{"formula": "NH3* dissociation to NH2* + H* on Cl/Ir(111) with 7.8 Cl atoms/nm²", "case": "supercell area of 1.03 nm²", "xc": "RPBE//rev-vdW-DF2", "remark": "the layer rearranges into a higher form than its reference, and a lower one may exist; the search may have missed a lower arrangement of the layer", "barrier height from the adsorbed reactant to the transition state [eV]": 2.11, "reverse activation energy relative to the separately adsorbed products [eV]": 0.55, "TS energy vs. gas-phase reactant [eV]": 1.26, "coverage-induced shift of the transition-state energy from its clean-surface value, both relative to the gas phase [eV]": 0.62}